DFT results

According to PET-OMat-S (machine-learned potential), a substitutional Pd impurity at the Ni site (PdNi) (site 5 of 5) in Ni5Fe3Mn4 (Cm) (1 of 15 replaced) (remark: not the ground state) has a substitution energy of 0.12 eV. At the DFT-PBEsol level, a substitutional Al impurity at the Pb site (AlPb) (site 4 of 4) in Pb7STe6 (P-1) (1 of 14 replaced) shows a substitution energy of 0.41 eV.